Computed values

* AuBa (Cmcm): DFT (r2SCAN) magnetic moment per atom 0.00 μ_B/atom
* BiMo$_2$O$_6$ (C2/c): DFT (r2SCAN) magnetic moment per atom 0.00 μ_B/atom
* HfNSc$_3$ (P3m1): DFT (r2SCAN) magnetic moment per atom 0.00 μ_B/atom
* LaCo2Al3 (P6/mmm): DFT (r2SCAN) (remark: the magnetic order is undecided) magnetic moment per atom 0.47 μ_B/atom
* LaO$_4$U (I4$_1$/amd): DFT (r2SCAN) magnetic moment per atom 0.17 μ_B/atom
* IOY (P4/nmm): DFT (r2SCAN) magnetic moment per atom 0.00 μ_B/atom
* CsO$_2$Rh (P6$_3$/mmc): DFT (r2SCAN) magnetic moment per atom 0.00 μ_B/atom
* cubic Na3Sb (Fm-3m): r2SCAN+rVV10 magnetic moment per atom 0.00 μ_B/atom
* C$_9$Sb$_2$Ti$_{10}$ (R$\bar{3}$m): DFT (r2SCAN) magnetic moment per atom 0.00 μ_B/atom
* O$_5$PSb (C2/c): r2SCAN+rVV10 magnetic moment per atom 0.00 μ_B/atom
* Be3Al2N4 (P63/mmc): hybrid DFT (HSE06) magnetic moment per atom 0.00 μ_B/atom
* SrHgS2 (Pnnm): DFT (r2SCAN) magnetic moment per atom 0.00 μ_B/atom
* BO$_3$Rh (R$\bar{3}$c): DFT (r2SCAN) magnetic moment per atom 0.00 μ_B/atom
* BiHf$_4$Mg$_{32}$N$_3$ (P$\bar{3}$m1): DFT (r2SCAN) magnetic moment per atom 0.00 μ_B/atom
* ordered PbZr$_{0.75}$Ti$_{0.25}$O$_3$ (Pm): r2SCAN+rVV10 magnetic moment per atom 0.00 μ_B/atom
* Pd$_{33}$Se$_4$ (Cmmm): r2SCAN+rVV10 (remark: the magnetic order is undecided) magnetic moment per atom 0.24 μ_B/atom